First-principles data

| Crystal | Case | Theory | Remark | Mean phonon-defect scattering rate from the force-constant change alone (0.5 THz) [ns⁻¹] | Mean phonon-defect scattering rate from the force-constant change alone (1 THz) [ns⁻¹] | Mean phonon-defect scattering rate from the force-constant change alone (1.5 THz) [ns⁻¹] | Mean phonon-defect scattering rate from the force-constant change alone (2 THz) [ns⁻¹] | Mean phonon-defect scattering rate from the force-constant change alone (3 THz) [ns⁻¹] | Mean phonon-defect scattering rate from the force-constant change alone (4 THz) [ns⁻¹] |
|---|---|---|---|---|---|---|---|---|---|
| cubic indium oxide | H$_{i}$ center, q = +1, defect density 1×10²⁰ cm⁻³, without phonon-carrier scattering | r2SCAN + T-matrix and Boltzmann transport | this method missed its lab check on dopants that give free carriers; the defect's scattering is probably a little low | 0.010 | 0.17 | 1.0 | 4.3 | 21 | 26 |